{"compound": "NbRhAl2", "space_group": "P4/mmm", "system": "(1 1 0) surface, film thickness 6.2 Å", "method": "r2SCAN+D3(BJ)-ATM", "surface energy per unit area [J m-2]": 2.32}
{"compound": "InSbGeTe4", "space_group": "R3m", "system": "point defect Sb_Te× (next to 3 Ge and 3 Sb), pure-element reservoirs, 28-atom supercell", "method": "r2SCAN+rVV10", "formation enthalpy [eV]": 0.70}
{"compound": "ordered MoS1.75Te0.25", "space_group": "Cm", "method": "r2SCAN+D3(BJ)", "theoretical largest eigenvalue gap in the neighborhood of the Fermi level [eV]": 0.696, "theoretical ε(lowest unoccupied) − ε(highest occupied) [eV]": 0.696}
{"compound": "Ba2GeO2Te2", "space_group": "P21/m", "system": "(0 1 0) surface, film thickness 12.8 Å", "method": "HSE06", "ionization potential (IP) [eV]": 5.49}
{"compound": "CuBC4N4 (copper(I) tetracyanoborate)", "space_group": "P-43m", "method": "LDA", "theoretical largest eigenvalue gap in the neighborhood of the Fermi level [eV]": 3.419, "theoretical ε(lowest unoccupied) − ε(highest occupied) [eV]": 3.419}
{"compound": "rhombohedral perovskite LaCuO3", "system": "point defect Mo_Cu, 1-in-8 replacement", "method": "HSE06", "remark": "doubtful: the cells may differ in a second way, such as a distortion that only some of them made, so their differences needn't come from the stated change", "N(E) within ~0.4 eV of EF [states/eV per atom]": 0.093}
{"compound": "Y2OS2", "space_group": "P21/c", "system": "(0 0 1) surface, film thickness 10.1 Å", "method": "r2SCAN+rVV10", "electron affinity (EA) [eV]": 3.37}
{"compound": "ordered InSe0.5S0.5", "space_group": "Pmn21", "method": "HSE06", "volume per atom [Å³ per atom]": 26.9}